We ran CCSD(T)//ωB97X-D3(BJ) on the gas-phase protolysis AlH(CH3)2 + HN(CH3)2 → Al(N(CH3)2)(CH3)2 + H2 (remark: the same calculation in ωB97M-V missed its lab check on activation energies) and found that its activation enthalpy at 298 K (from separated reactants, singlet path) is -4.4 kJ/mol.
When a defect pair of an O-on-N substitution and a Zr-on-Al substitution in AlN (charge +1, spin 1/2, about Cs symmetry, nucleus: Zr with 4 N at 2.04 to 2.69 Å and 1 O at 2.20 Å, part of the defect and with the most spin) is calculated with r²SCAN on HSE06 geometries (remark: not checked against measurements), the quadrupole coupling eQVzz/h of ⁹¹Zr is 16.9 MHz.
We ran HSE06 hybrid DFT on Ga on Hf's site next to N on O's site in HfZrO4 (Pc) (polar orthorhombic phase, Hf and Zr in alternate (001) planes, charge +3, spin 1/2, on the O site with 1 Hf and 2 Zr at a mean 2.11 Å, about C1 symmetry) and found that its net spin on all the Ga atoms is 0.02 electrons, its net spin on all the Hf atoms is 0.01 electrons, its net spin on all the N atoms is 0.54 electrons, its net spin on all the O atoms is 0.41 electrons and its net spin on all the Zr atoms is 0.01 electrons.
We ran r2SCAN meta-GGA on Ru occupying Co sites at the coincidence-lattice interface of B20-structured CoSi(001) against Ti-terminated TiN(111) (one solute atom per 1.15 nm², matched at 6:15 surface cells, rotated by 0°, TiN strained by 1.5% and -2.4%) (remark: not checked against measurements; an idealized interface, with no sites tried inside the TiN; r2SCAN probably overstates its magnetism; the host has moments that may be an artifact; the interface was relaxed in a higher electronic state; the conductor would break within itself first) and found that its free-surface segregation energy from a substitutional site in bulk CoSi (negative if bound) (solute on the CoSi fracture surface) is -0.48 eV.
When an O atom (neighbours In at 2.12 Å (which has 5 O), In at 2.12 Å (6 O), Ga at 2.13 Å (5 O), In at 2.20 Å (6 O)) in amorphous In-Ga oxide (In:Ga = 1:2) (defect-free, quenched sample 5, 1 eV broadening, energy scale calibrated to ZnO's measured peak) is calculated with LAK with a full core hole on r²SCAN geometries (remark: not checked against measurements; a learned potential made the glass), the peak cross-section of the O K-edge absorption (1st of 4 peaks) is 0.84 Mb, the peak cross-section of the O K-edge absorption (2nd of 4 peaks) is 0.71 Mb, the peak cross-section of the O K-edge absorption (3rd of 4 peaks) is 0.69 Mb and the peak cross-section of the O K-edge absorption (4th of 4 peaks) is 0.81 Mb.
We ran r²SCAN+rVV10 on an α-In2Se3-type monolayer of AlGaSeTe2 (Te-Al-Se-Ga-Te from the bottom) (the polar form is the one with its fourfold metal below, lowest form kept from a search in a 1×1 cell, on the polar form's lattice, space group P3m1) (remark: not checked against measurements; the gap closes away from the polar form, so it's sensitive to the k-mesh; the polar form is unstable; only roughly relaxed, and may have returned to the polar or another known form) and found that its energy relative to the polar form is -288.00 meV per 5-atom cell.
When an unsupported 6-cation-layer (100) slab cleaved from ferroelectric o-Hf<sub>0.5</sub>Zr<sub>0.5</sub>O<sub>2</sub> (Pca21) (polar axis c, Hf and Zr in alternate planes, 1×2 cell, bare, doped with 1 Ba for Hf and 1 O vacancy per 51 Å² cell, dopants in the second cation layer at the face with the lower vacuum level before doping) is calculated with LDA on r²SCAN+rVV10 geometries (remark: the same calculation in r2SCAN+rVV10 missed its lab check; includes a lasting rearrangement of the host), the segregation energy from the film's middle (negative if favorable) is -0.922 eV per Ba.
When GaN(10-10) terminated by one NH<sub>2</sub> per top Ga and one H per top N, loaded with 1.0 HCl/nm² (0.99 nm² cell) is calculated with r²SCAN+rVV10, the shift of the vacuum level from the unmodified surface (against the potential deep in the slab) is 0.81 eV.
When an ordered monolayer of the phosphonic acid C11H23O3P (R-PO(OH)2 → RPO3H* + ½ H2, R = undec-10-enyl) on (111) face of bare silver (3.47 molecules per nm², 1 per cell) is calculated with rev-vdW-DF2 (remark: this kind of calculation missed its lab check; such changes were mostly too negative), the change in work function on coating is -0.38 eV.
We ran r2SCAN meta-GGA on an O atom (bonded to 1 In, 1 Ga and 1 Zn; to 2 In, 1 Ga and 1 Zn without the defect; 2.65 Å from the defect) at interstitial H (charge -1; as H on metal; nearest metals Ga at 1.6 Å, In at 2.1 Å, In at 2.9 Å, Zn at 3.4 Å and Ga at 3.7 Å) in amorphous In-Ga-Zn-O (In:Ga:Zn = 2:1:3) (remark: not checked against measurements; a learned potential made the glass; usually not the lowest form at this charge; includes a lasting rearrangement of the glass; without the cell's charged background, about 0.2 eV higher per unit of positive charge; with the core hole its sign may differ) and found that its initial-state O 1s binding-energy shift (relative to its element's mean in the defect-free film) is -0.13 eV and its initial-state O 1s binding-energy shift (relative to the same atom without the defect) is -0.49 eV.
When an excess Ni atom in non-crystalline MgAl<sub>2</sub>O<sub>4</sub> (charge 0, mean over cells) is calculated with r2SCAN meta-GGA (remark: not checked against measurements; a learned potential made the glass), the barrier to migrate 10 Å from its lowest site is 2.32 eV.
When a defect pair of an O-on-N substitution and a N vacancy defect in beta-Si<sub>3</sub>N<sub>4</sub> (on the N site with 3 Si neighbours at a mean 1.73 Å and the N site with 3 Si neighbours at a mean 1.74 Å, net spin 0 μB at charge +2 and 1 μB at charge +1, in a metastable form at charge +2) is calculated with HISS (remark: one charge is never the lowest (negative U); the pair isn't bound at some charges), the mass-weighted displacement ΔQ between the charge states (+2/+1) is 3.67 amu^½ Å and the largest displacement of an atom between the charge states (+2/+1) is 0.49 Å.
When the reaction CH3CH(CH3)NC(CH)NCH(CH3)CH3* → CH3CH(CH3)NC(C)NCH(CH3)CH3* + H* on Co/Si-terminated CoSi2(110) is calculated with harmonic transition-state theory on RPBE//rev-vdW-DF2, the log10 of the forward rate constant in s⁻¹ (200 °C) is 9.5, the log10 of the forward rate constant in s⁻¹ (300 °C) is 10.2, the log10 of the forward rate constant in s⁻¹ (400 °C) is 10.7 and the log10 of the backward rate constant in s⁻¹ (300 °C, per site at unit coverages) is 9.3.
When Ru(acac)3* → Ru(acac)2* + acac* on CH<sub>3</sub>-modified Ru(0001) (CH<sub>3</sub> coverage 5.0 nm⁻²) (1.59 nm² cell, acac: acetylacetonate) is calculated with rev-vdW-DF2 (remark: this method missed its lab check on clean surfaces' barriers; the barrier may be too high, as the path starts above the reactants' lowest state; a lower path may have been missed), the activation barrier from the adsorbed reactant is 2.01 eV and the energy of the transition state relative to the gas-phase reactant is 0.86 eV.
When the TS of water-induced Ge–Si bond cleavage in GeH<sub>2</sub>(SiH<sub>3</sub>)–SiH<sub>3</sub>, a SiGe cluster model, in aqueous solution (1 further explicit water, in pure water, direct path with no adduct; at this point: Ge-O forms, Ge-Si breaks and H transfer) is calculated with ωB97M-V/SMD//B3LYP-D4, the Ge-Si Wiberg bond order (bond to the leaving group) is 0.37, the intrinsic atomic orbital charge on the central Ge is 0.50 e, the intrinsic atomic orbital charge on the leaving Si is -0.13 e and the Ge-O Wiberg bond order (forming bond) is 0.46.
We ran r²SCAN+rVV10 on the etch step (*Si)2(*SiH)Ge(OH) + H2O(g) + H2O(g) → (*Si)2Ge(OH)2 + *SiH2 + H2O(g) (H2O breaking the Ge-Si dimer bond, with a second H2O as the proton's relay) on H-terminated Si<sub>0.5</sub>Ge<sub>0.5</sub>(100)-(2×1) with one H per dimer atom (at the Ge that starts bonded to O at 1.81, Si at 2.40, Si at 2.41 and Si at 2.46 Å, whose 2.46 Å bond breaks, 1.22 nm² cell) (remark: one random arrangement of the alloy) and found that its length of the new Ge-O bond in the product is 1.80 Å and its length of the new Si-H bond in the product is 1.48 Å.
When a defect pair of a Si-on-Hf antisite and an Y-on-Hf substitution in HfSiO<sub>4</sub> (I4<sub>1</sub>/amd) (charge -1) is calculated with r2SCAN meta-GGA (remark: such values missed their lab check), the initial-state O 1s binding-energy shift from the perfect crystal (mean over 2 atoms 3.2 Å from the defect's centre) is -0.56 eV, the initial-state O 1s binding-energy shift from the perfect crystal (one atom 3.8 Å from the defect's centre) is -0.57 eV, the initial-state O 1s binding-energy shift from the perfect crystal (mean over 2 atoms 3.9 Å from the defect's centre) is -1.15 eV and the initial-state O 1s binding-energy shift from the perfect crystal (one atom 4.1 Å from the defect's centre) is -0.79 eV.
We ran r²SCAN with semicore states on an In atom (bonded to 6 O at 2.04 to 2.25 Å) in a-InGaO (In:Ga = 2:1) (defect-free, quenched sample 5) (remark: such values missed their lab check, which had only other elements; a learned potential made the glass) and found that its quadrupole coupling C_Q of ¹¹⁵In is 210 MHz.
When an O atom (bonded to 1 Ga and 3 Zn; 3.36 Å from the defect) at an O vacancy with one H 2.3 Å away (charge -1; as H on metal; the missing O was bonded to 1 Ga and 3 Zn; the metals nearest to the vacant site are Zn at 1.3 Å, Ga at 1.5 Å, Zn at 2.0 Å, Zn at 2.4 Å and Zn at 3.5 Å) in a-GaZnO (Ga:Zn = 1:5) is calculated with LAK on r²SCAN geometries (remark: such values missed their lab check; a learned potential made the glass; metals trap two of the electrons, and in HSE06 such forms are almost never as stable as charge +1), the quadrupole coupling C_Q of ¹⁷O is 2.15 MHz.
When Al diffusion along the Σ13 (431)[-111] symmetric tilt grain boundary in fcc Cu is calculated with r2SCAN meta-GGA (remark: this method missed its lab check), the migration barrier of the pair of substitutional Al and a vacancy on Cu sites (along [-111]) is 1.26 eV and the migration barrier of the pair of substitutional Al and a vacancy on Cu sites (along [2-57]) is 1.32 eV.
We ran HSE06 hybrid DFT on a S-on-O substitution in monoclinic ZrO<sub>2</sub> (P2<sub>1</sub>/c) (charge +1, spin 1/2, on the O site with 3 Zr at a mean 2.09 Å, about C1 symmetry, nucleus: O with 3 Zr at 2.07 to 2.17 Å, 3.03 Å from the atom with the most spin) (remark: this charge is never the stable one) and found that its net p spin on the atom (in its PAW sphere) is 0.019 electrons.
We ran LAK ΔSCF on r²SCAN geometries on an In atom (with a share of the trapped electrons; neighbours O at 2.16, 2.21, 2.21 and 2.35 Å; nearest metal In at 3.00 Å; 1.96 Å from the defect) at an O vacancy (charge 0; the missing O was bonded to 4 In; nearest metals In at 1.7 Å, In at 2.0 Å, In at 2.5 Å, In at 2.9 Å and Zn at 3.7 Å) in amorphous In-Ga-Zn-O (In:Ga:Zn = 10:1:1) (remark: not checked against measurements; a learned potential made the glass) and found that its core-level In 3d binding-energy shift (relative to its element's mean in the defect-free film) is -0.22 eV.
When the gas-phase dissociation V(NtBu)I3 → V(NtBu)I2 + I is calculated with ωB97M-V//ωB97X-D3(BJ) (remark: not checked against measurements; far from the other functionals; the double hybrid and the other functionals disagree), the bond dissociation energy at 0 K is 1.82 eV.
We ran RPBE on r²SCAN+rVV10 geometries on t-KNbO<sub>3</sub>(001) (space group P4mm) between TiN(001) electrodes in short circuit (16 cation planes thick, ending in NbO2 below and KO above, rock-salt TiN strained to fit the film, started as one domain, polarized away from the top interface) (remark: not checked against measurements; the electrode is strained by up to 6.0%; sensitive to the k-mesh; carriers spilled into the film in r2SCAN+rVV10, so barriers and fields reflect a pinned band edge, not the interface) and found that its out-of-plane electric field in the film (negative if it opposes the polarization) is 0.3 MV/cm.
When a three-step thermal ALD process for TiSi<sub>2</sub> with a TiF<sub>4</sub> dose, a SiHCl<sub>3</sub> dose and a H<sub>2</sub> dose, in that order, on Si/Ti-terminated C54-TiSi<sub>2</sub>(131) (cell axes a < b < c) (doses: 10 Pa for 2 s then 100 Pa for 10 s then 100 Pa for 10 s, with 5 s purges) is calculated with a mean-field microkinetic model on rev-vdW-DF2 (worse than guessing on published processes) (remark: this model missed its lab check; some by-products' volatility is assumed; etching; that may be false, as this functional puts deposition too far uphill; etching may be this functional's error), the net Si growth per cycle (400 °C) is -2.4 atoms/nm² and the net Ti growth per cycle (400 °C) is -1.2 atoms/nm².
When the Co(CO)<sub>2</sub>* → Co(CO)* + CO* step on a mixed Al/Co-terminated CoAl(110) slab carrying 5.5 co-adsorbed AlCl per nm² (0.91 nm² cell) is calculated with harmonic transition-state theory on r²SCAN+rVV10//rev-vdW-DF2 (remark: the same calculation in rev-vdW-DF2 missed its lab check on clean surfaces' barriers; no saddle, as the path falls straight to the products; the slab's lower magnetic state isn't used), the log10 of the backward rate constant in s⁻¹ (300 °C, per site at unit coverages) is 9.8.
When chlorine incorporated in place of oxygen in an amorphous Ga-Zn-O network (Ga-to-Zn ratio of 1 to 2) (charge -1, as a chloride ion, with two electrons trapped near it, with Cl bonded to Zn at 2.39 Å, Ga at 2.43 Å) is calculated with r2SCAN meta-GGA (remark: a learned potential made the glass; in a larger cell the conduction band may take its electrons), the highest harmonic wavenumber of the defect's atoms, with the host held is 258 cm-1 and the Bader charge of that Cl is -0.68 e.
When an O atom (bonded to 1 In and 2 Zn; to 1 In and 3 Zn without the defect; 3.00 Å from the defect) at an O vacancy holding two H (charge +2; as one H on metal and a hydroxyl; the missing O was bonded to 1 In and 3 Zn; nearest metals In at 1.9 Å, Zn at 2.2 Å, Zn at 2.2 Å, Zn at 2.3 Å and In at 3.3 Å) in amorphous In-Zn oxide (In:Zn = 1:3) is calculated with r2SCAN meta-GGA (remark: such values missed their lab check; a learned potential made the glass), the quadrupole coupling C_Q of ¹⁷O is 4.37 MHz and the field-gradient asymmetry η is 0.30.
We ran r2SCAN meta-GGA on a Ga atom (bonded to 4 O; 3.12 Å from the defect) at an O vacancy (charge +2; the missing O was bonded to 3 Ga; nearest metals Ga at 2.1 Å, Ga at 2.2 Å, Ga at 3.0 Å, Ga at 3.1 Å and Ga at 3.3 Å) in amorphous Ga<sub>2</sub>O<sub>3</sub> (remark: such values missed their lab check; a learned potential made the glass) and found that its quadrupole coupling C_Q of ⁷¹Ga is -16.6 MHz and its field-gradient asymmetry η is 0.81.
When oxygen vacancy (V_O) in the vicinity of the SiO<sub>2</sub>/Si(001) interface (0.1 Å into the Si from interface 1, total charge +1, reaction: Si-H-Si → Si-Si + H on a nearby anion) is calculated with r²SCAN + harmonic transition-state theory (remark: one path at one site in one model; more than one step, with one saddle converged; only H's modes are counted; no tunnelling; not checked against measurements), the kinetic isotope effect on the forward rate, hydrogen over deuterium (at 125 °C) is 2.8 and the kinetic isotope effect on the forward rate, hydrogen over deuterium (at 400 °C) is 1.9.
When a freestanding 0.46-nm-thick (100)-oriented thin film of Nb<sub>3</sub>Al (Pm-3n) (3 atomic layers, both faces Al/Nb-terminated) is calculated with PBEsol on rescaled r²SCAN geometries (remark: not checked against measurements), the excess energy over the bulk crystal (0 K, surplus atoms referred to Al metal) is 1.036 eV/atom and the excess energy per nominal surface area (0 K, surplus atoms referred to Al metal) is 2.18 J/m².
We ran PBEsol on rescaled r²SCAN geometries on Ar bound to the Mo vacancy in MoN (Pnma) (remark: not checked against measurements; the small cell strains the interstitial, raising its energy) and found that its log10 of the vacancies per host atom needed to trap half of the Ar (100 °C) is -74.3, its log10 of the vacancies per host atom needed to trap half of the Ar (400 °C) is -41.2 and its log10 of the vacancies per host atom needed to trap half of the Ar (800 °C) is -25.8.